DFT results

Q: What does r²SCAN give for BaPdSn2Si (space group I4mm)?
A: The absorptive part of the interband relative permittivity at 3 eV is 15 and the absorptive part of the interband relative permittivity at 5 eV is 5.4.